{"formula": "orthorhombic YGe₃", "sg": "Cmcm", "case": "(110) surface, 11.8 Å thin film", "xc": "r²SCAN", "surface energy [J/m2]": 1.14}
{"formula": "monoclinic La₃Pt₂Si₄", "sg": "C2/m", "case": "(110) surface, 7.8 Å thin film", "xc": "r²SCAN", "surface energy [J/m2]": 1.28}
{"formula": "monoclinic Zr₆C₅", "sg": "C2/m", "case": "(110) surface, 14.2 Å thin film", "xc": "r²SCAN", "surface energy [J/m2]": 2.52}
{"formula": "hexagonal Ti₄SbN₂S", "sg": "P-6m2", "case": "(11-20) surface, 6.4 Å thin film", "xc": "r²SCAN", "surface energy [J/m2]": 1.56}